{"formula": "tetragonal KGa3", "sg": "I-4m2, #119", "xc": "r²SCAN", "density [g/cm³]": 4.33, "energy above competing phases [meV/atom]": -10, "cohesive energy [eV/atom]": 2.57}
{"formula": "orthorhombic GdTeBr", "sg": "Pmmn, #59", "xc": "r²SCAN", "density [g/cm³]": 5.44, "energy above competing phases [meV/atom]": 11, "cohesive energy [eV/atom]": 4.39}
{"formula": "trigonal LiPmTe2", "sg": "P3m1, #156", "xc": "HSE", "density [g/cm³]": 5.13, "energy above competing phases [meV/atom]": 9}
{"formula": "hexagonal Mg(SH)I", "sg": "P63mc, #186", "xc": "r²SCAN", "density [g/cm³]": 3.24, "energy above competing phases [meV/atom]": 18, "cohesive energy [eV/atom]": 3.00}